A neutral N vacancy (next to 5 Ta) in Ta5MoN6 (P31m) (36-atom cell) was studied in r2SCAN, where its electronic DOS in a window of about ±0.4 eV centered on the Fermi energy equals 0.261 states/eV per atom.

Within PET-MAD-S 1.6 (machine-learned potential), a neutral Au vacancy in BaAu2In (R-3m) (32-atom cell, from the pure elements) is found to have a formation energy E_f of 0.88 eV.

Within HSE06, the (100) face of RuIr2Cu2Al4 (I-4m2, no. 119) (t_film = 4.0 Å) is found to have an electron affinity of 4.28 eV.

Within HSE06, a neutral Y interstitial in Y2ScGaN4 (C2/m) (32-atom cell) is found to have a calculated largest Eg near the Fermi energy of 1.476 eV and a calculated occupied-unoccupied gap of 0.000 eV.

Ba3CaPd2O6 (C2) was studied in PBEsol, where its CBM effective mass equals 0.82 mₑ.

The point defect In_Sn (site 2 of 4) in VSn4S3Se7 (P3m1, no. 156) (1 out of 12) was studied in rVV10, where its ΔE_sub equals 0.29 eV.

Within HSE06, the neutral point defect Au_Pd in PdAuAg4 (C2/m, no. 12) (36 atoms per supercell) is found to have an electronic DOS in a window of about ±0.4 eV centered on the Fermi energy of 0.242 states/eV per atom.

A two-dimensional crystal of rhodium(III) bromide (C2/m, no. 12) (1 ML) was studied in HSE06+D3, where its calculated band-gap energy equals 2.97 eV.

Within r2SCAN, the point defect Fe_Cu in GdAuCu4 (F-43m, no. 216) (1 out of 16) is found to have an electronic DOS in a window of about ±0.4 eV centered on the Fermi energy of 0.458 states/eV per atom, a near-EF spin polarization of -9.60 %, a total spin moment ms of the cell of 32 Bohr magnetons and a maximum site-projected spin moment of 6.837 Bohr magnetons.

Ga3Al4P6As (Cm) was studied in HSE06, where its calculated largest Eg near the Fermi energy equals 2.196 eV and its calculated occupied-unoccupied gap equals 2.196 eV.

Within EAM (force field), TaWCo4 (P-3m1, no. 164) is found to have a C44 of 55.49 GPa, a Poisson's ratio (Voigt–Reuss–Hill average) of 0.350, an aggregate compressional wave velocity VP of 4.822 km s⁻¹, a polycrystalline transverse sound velocity of 2.317 km s⁻¹ and a Debye temperature derived from elastic moduli of 330.6 K.

ZrSnS4 (P21/m, no. 11) was studied in LDA, where its harmonic mean of the directional hole effective masses equals 0.475 mₑ.

A neutral Mn-on-Pt antisite in MnPtNi2 (P4/mmm) (32-atom cell) was studied in PBEsol+DMFT, where its largest persistent d-electron local moment in the paramagnet equals 3.666 Bohr magnetons and its largest equal-time local magnetic moment of any d shell equals 3.809 Bohr magnetons.

The neutral point defect O_i in cesium auride oxide (P63/mmc, no. 194) (relative to the pure elements, supercell of 30 atoms) was studied in PBEsol, where its formation energy E_f equals -0.80 eV.

PtNb2S4Se2 (C2/m, no. 12) was studied in PBEsol, where its electronic DOS in a window of about ±0.2 eV centered on the Fermi energy equals 0.186 states/eV per atom.

Ni4Zn (R-3m, no. 166) was studied in HISS, where its calculated band-gap energy equals 0.00 eV.

Within rev-vdW-DF2, the point defect Fe_Ni in ScRhNiZn (F-43m, no. 216) (1 out of 8) is found to have an electronic DOS in a window of about ±0.4 eV centered on the Fermi energy of 0.459 states/eV per atom.

Ti6PtSn (Pm-3, no. 200) was studied in PBEsol+SOC, where its electronic DOS in a window of about ±0.4 eV centered on the Fermi energy equals 1.206 states/eV per atom.

The (100) face of CaCu2Zn2 (I4/mmm, no. 139) (t_film = 6.2 Å) was studied in BLYP, where its calculated band-gap energy equals 0.00 eV.

BeAg2SnTe4 (I-42m, no. 121) was studied in HSE06 (remark: doubtful), where its calculated direct band gap equals 0.296 eV.

Within SCAN, the neutral point defect Al_Ga (site 2 of 2) in Ga4Al3Sb7 (P1, no. 1) (relative to the pure elements, supercell of 28 atoms) (remark: doubtful: it includes the strain energy of another functional's geometry) is found to have a formation energy E_f of -0.11 eV.

Within HSE06, the (11-20) surface of Sc2ZrN2 (R-3m) (6.4 Å film) (remark: doubtful: it includes the strain energy of another functional's geometry) is found to have a specific surface energy of 2.12 J/m².

Within r²SCAN+SOC, a neutral C vacancy (site 3 of 8) in TaSiC2 (R3m) (48-atom cell, from the pure elements) (remark: doubtful: it includes the strain energy of another functional's geometry) is found to have a formation energy E_f of 2.60 eV.

Within r2SCAN, the neutral point defect Fe_Co (site 1 of 2) in FeCo6Ge (P-6m2, no. 187) (24 atoms per supercell) (remark: doubtful: the cells may differ in a second way, such as a distortion that only some of them made, so their differences needn't come from the stated change) is found to have an electronic DOS in a window of about ±0.4 eV centered on the Fermi energy of 0.844 states/eV per atom and a near-EF spin polarization of -63.10 %.